Calculated properties

Crystal & System & Functional & Remark & Result \\
\hline
rearranged form of fluorinated α-Al2O3(1-102), with terminal F and bridging F, after replacing 3.3 O per nm² by 2 F each & 1.22 nm² surface cell & r2SCAN+rVV10 & a rebuilt layer, which a real surface needn't reach; from a provisional projection & mean ICOHP of the intact back bonds to F, O before the modification (surface Al bonded to 1 F of the added atoms) -5.46 eV; mean ICOHP of the intact back bonds to F, O after the modification (surface Al bonded to 1 F of the added atoms) -5.10 eV \\
F-bearing fluorinated hexagonal La$_{2}$O$_{3}$(0001), restructured, after 1.7 HF/nm² have adsorbed & 1.20 nm² surface cell & r2SCAN+rVV10 & a rebuilt layer, which a real surface needn't reach; from a provisional projection & mean ICOHP of the intact back bonds to F, O before the modification (surface La bonded to 1 F of the added atoms) -3.12 eV; mean ICOHP of the intact back bonds to F, O after the modification (surface La bonded to 1 F of the added atoms) -3.15 eV \\